Computed values

Within r²SCAN, ordered Mg0.5Zn0.5SiAs2 (space group No. 82) is found to have a B0 of 71 GPa. Within r²SCAN, a NiMg3(3 1 0) slab (space group No. 136) (no spin) is found to have an electron work function of 3.67 eV. Within the RPA on formation and cohesion (on r²SCAN's orbitals), ilmenite cadmium metastannate (remark: from white Sn) is found to have an energy of formation from the elements within the RPA of -1.70 eV per atom. Mg3K4H10 (space group No. 139) was studied in HSE, where its theoretical energy gap equals 4.12 eV.